Calculated properties

| Crystal | Space group | System | Method | Theoretical band gap [eV] |
|---|---|---|---|---|
| Ga5Sc3N8 | P3m1 | - | evGW0@PBEsol | 3.37 |
| Cd3S2Se | Imm2 | - | HSE06 | 1.81 |
| NaBrF2 | P63/mmc | at 12 GPa | HSE06 | 2.39 |
| LuCuO2 | P63/mmc | - | DD-RSH-CAM | 4.89 |
| Cd4Zn3Se7 | R3m | - | HSE06 | 1.62 |
| BeZn4SeTe4 | Imm2 | -0.75% equibiaxial strain in (001) | DD-r2SCANH+SOC | 2.46 |
| RbLiZnS2 | C2/c | - | HSE06 | 3.85 |
| TiCu2Al | F-43m | - | HSE06 | 0.00 |